Formula & Space group & Theory & Theoretical band gap E$_{g}$ [eV] \\
\hline
tetragonal Pt$_{2}$Pd$_{3}$Cu & P4/mmm, No. 123 & HSE06 & 0.00 \\